| compound | method | Si-Br distance in the transition state (breaking bond) [Å] | magnitude of the transition state's imaginary frequency (rigid slab) [cm-1] | net Bader charge on the adsorbate in the transition state [e] | zero-point correction to the forward barrier [eV] |
|---|---|---|---|---|---|
| bromine transfer from adsorbed SiBr2Cl2 to the Si-terminated HfSi(210) surface (b < c < a setting) to form adsorbed SiBrCl2 | rev-vdW-DF2 | 2.36 | 74 | -0.41 | -0.02 |